crystal & symmetry & case & functional & remark & result \\
\hline
Pt2Cu2AsPS4 & Cm & - & PET-MAD-S 1.6 (machine-learned potential) & - & bulk elastic modulus 109 GPa \\
BaNi3O4 & Cmmm & - & optB86b-vdW & - & total magnetic moment per atom 0.2 Bohr magnetons per atom \\
GaAlS2Se & Cm & -2.4% uniaxial strain along [010] & DFT-PBEsol & - & mean atomic volume 22 Å³ per atom \\
Mg4Zn3O7 & I4/mmm & - & DFT (LDA) & - & average electron effective mass 0.34 m0 \\
Y2CuSn & P4/mmm & - & DFT-r2SCAN & - & lowest zone-centre optic mode frequency (negative when imaginary) 19.96 cm-1 \\
CaAl2Se4 & I422 & - & HLE17 & - & average electron effective mass 0.51 m0 \\
ZnSbAs & P3m1 & - & DFT-PBEsol & - & mean atomic volume 21 Å³ per atom \\
MgYCu2 & Fm-3m & - & SevenNet-l3i5 (machine-learned potential) & - & polycrystalline longitudinal sound velocity 4.350 km/s; aggregate shear-wave velocity VS 2.082 km/s; Debye temperature derived from elastic moduli 265.1 K \\
ordered NaSe0.75S0.25 & P3m1 & - & DFT-PBEsol & doubtful & static dielectric constant ε0 10 \\
Cs2Ga2BiAsO & Cm & - & DFT (LDA) & doubtful & mh* (harmonic average over directions) 0.316 m0 \\
Ni2Ga2Pb & P-3m1 & - & SCAN+rVV10 & - & average DOS within approximately ±0.2 eV of the Fermi level 0.244 states/eV per atom \\
In5GaAs2Sb4 & P3m1 & - & DFT-PBEsol & - & mean atomic volume 32 Å³ per atom \\
TiGe3N4O2 & P1 & - & DFT-r2SCAN & doubtful & average electron effective mass 3.70 m0 \\
ordered HgBr1.5I0.5 & Cm & - & r2SCAN+D3(BJ) & - & mean atomic volume 34 Å³ per atom \\
YAlSi2 & P-3m1 & - & DFT-r2SCAN & - & density ρ 3.637 g cm⁻³; mean nearest-neighbour distance 2.579 angstrom; a-axis length 4.108 angstrom; c-axis length 10.75 angstrom; average distance from the Y site to its 12 nearest neighbors 3.142 angstrom \\
NiCo2Cd3 & P4/mmm & on the lattice of NiCo2Al3 & PET-OMat-S (machine-learned potential) & without LO-TO splitting & highest optical phonon frequency at Γ 332 cm-1 \\
CsCP & R3m & - & HISS+SOC & - & mean atomic volume 42 Å³ per atom \\
ordered Cd0.4Hg0.4Zn0.2Se & R3m & +2.4% biaxial strain in the (10-10) plane & BEEF-vdW & - & strain energy per atom 6.012 meV/atom; mean in-plane stress (negative in compression) 1.422 GPa \\
B2NP & P3m1 & - & DFT (LDA) & without LO-TO splitting & highest optical phonon frequency at Γ 981 cm-1 \\
LaMg6In2 & P4/mmm & - & DFT-HSE06 & - & average DOS within approximately ±0.2 eV of the Fermi level 0.319 states/eV per atom \\
Mg3Hf2TiIr3Ga3 & Imm2 & - & DFT-PBEsol & - & lowest zone-centre optic mode frequency (negative when imaginary) 66.24 cm-1 \\
MgZn5Te2Se4 & Cm & - & DFT-r2SCAN & doubtful & static dielectric constant ε0 10 \\
Hf2Ti2C & P-3m1 & - & DFT-r2SCAN & without LO-TO splitting & highest optical phonon frequency at Γ 578 cm-1 \\
RbRhTe2 & R-3m & - & DFT-PBEsol & - & average electron effective mass 0.17 m0 \\